A 2D sheet of silicon disulfide (bilayer, 0° twist, S over deeper-lying S) was studied in HSE12s, where its ionization potential equals 7.1 eV. Within r²SCAN+D3(BJ), a 2D sheet of lutetium oxybromide (double layer, interlayer rotation 180°, Br at the O top site) is found to have an ionization potential of 7.4 eV. A 2D sheet of PbAt₂ (bilayer, 0° twist, At over deeper-lying At) was studied in SCAN+rVV10, where its ionization potential equals 6.0 eV. A sheet of GaSe (two layers, parallel, Se over a deeper Se) was studied in rev-vdW-DF2, where its ionization potential equals 5.7 eV. Within rev-vdW-DF2, a sheet of Pb2Bi2S5 (two layers, turned 180°, S over S) is found to have an ionization potential of 6.4 eV. A 2D sheet of GaTeSiAs was studied in HSE06+D3 (remark: doubtful), where its ionization potential equals 5.8 eV. Within r²SCAN+D3(BJ), a 2D sheet of nickel dioxide (double layer, interlayer rotation 180°, O at the Ni top site) is found to have an ionization potential of 8.5 eV. A 2D sheet of LaFI₂ (double layer, interlayer rotation 180°, I at the F top site) was studied in rev-vdW-DF2, where its ionization potential equals 6.6 eV. A 2D sheet of Po₃Bi₂ was studied in r²SCAN+rVV10, where its ionization potential equals 5.1 eV. A 2D sheet of ZrSeHI (double layer, interlayer rotation 180°, Se at the I top site) was studied in rev-vdW-DF2 (remark: doubtful), where its ionization potential equals 3.2 eV. Within MGGAC, a sheet of Sb2SSe2 (two layers, parallel, Se over Se) is found to have an ionization potential of 5.6 eV. Within HSE06@PBE, a 2D sheet of cadmium bromide is found to have an ionization potential of 8.0 eV. Within r²SCAN+D3(BJ), a sheet of Te2Se (two layers, parallel, Te over Te) (remark: doubtful: a label or description may not fit the structure that was computed) is found to have an ionization potential of 5.9 eV. Within PBEsol+D3(BJ), a 2D sheet of Ga₂TeSe (double layer, 180° relative rotation, Se facing a hollow of the other layer) (remark: doubtful) is found to have an ionization potential of 4.8 eV. Within rev-vdW-DF2, a 2D sheet of In₂SeS (bilayer, parallel stacking, S above a hollow site) (remark: doubtful) is found to have an ionization potential of 5.9 eV. Within rVV10, a 2D sheet of Mg₂Ga₂S₅ (parallel-stacked bilayer, S on top of S) is found to have an ionization potential of 5.7 eV.